First-principles data

Formula & Symmetry & Theory & Voigt–Reuss–Hill shear modulus [GPa] & E$_{VRH}$ [GPa] & Elastic modulus C$_{11}$ [GPa] & Elastic modulus C$_{12}$ [GPa] & Elastic modulus C$_{13}$ [GPa] & Elastic modulus C$_{33}$ [GPa] \\
\hline
tetragonal PbSn$_{4}$S$_{5}$ & I4/mmm, No. 139 & PET-OMAD-S (machine-learned potential) & 25.15 & 66.15 & 93.67 & 69.84 & 15.60 & 147.0 \\